First-principles data

4H-SiC (P63mc), S on Si's site, on the quasi-cubic site of Si, net spin 1 μB at charge -1 and 0 μB at charge -2 by DFT (r2SCAN) (remark: one charge would lose its carrier to a band) => ΔQ (-1/-2) 1.66 amu^½ Å, maximum ionic displacement between the -1 and -2 charge states 0.34 Å
alpha-quartz silicon(IV) oxide (P3_221), palladium dopant on a silicon site, net spin 1 μB at charge -1 and 0 μB at charge -2, in a metastable form at charge -2 by hybrid DFT (HSE06) (remark: a lower state was found) => ΔQ (-1/-2) 8.66 amu^½ Å, maximum ionic displacement between the -1 and -2 charge states 0.97 Å
wurtzite GaN (P63mc), Ge on N's site, net spin 1 μB at charge 0 and 0 μB at charge -1 by DD-r²SCAN => ΔQ (0/-1) 1.55 amu^½ Å, maximum ionic displacement between the 0 and -1 charge states 0.08 Å
zincblende Si0.5Ge0.5 (F-43m), platinum dopant on a silicon site, an ordered alloy, net spin 1 μB at charge +1 and 2 μB at charge 0 by hybrid DFT (HSE06) (remark: the same atoms are lower as another defect; the spin is unsure) => ΔQ (+1/0) 2.14 amu^½ Å, maximum ionic displacement between the +1 and 0 charge states 0.09 Å